ScMn6Sn4Ge2 [Amm2]
functional: r2SCAN
number of electrons in occupied 3d states per Sc atom: 2.0
Sc 3d-band center vs. E_F (occupied states): -1.88 eV
number of electrons in occupied 3d states per Mn atom: 5.7
Mn 3d-band center vs. E_F (occupied states): -2.81 eV
number of electrons in occupied 5s states per Sn atom: 1.5
Sn 5s-band center vs. E_F (occupied states): -7.94 eV

TiFeBa2O6 [Fm-3m, no. 225]
functional: r²SCAN+U
number of electrons in occupied 5p states per Ba atom: 5.9
normalized first moment of the occupied Ba 5p projected density of states about the VBM: -10.01 eV
number of electrons in occupied 3d states per Fe atom: 5.6
normalized first moment of the occupied Fe 3d projected density of states about the VBM: -5.72 eV
number of electrons in occupied 3d states per Ti atom: 2.0
normalized first moment of the occupied Ti 3d projected density of states about the VBM: -2.96 eV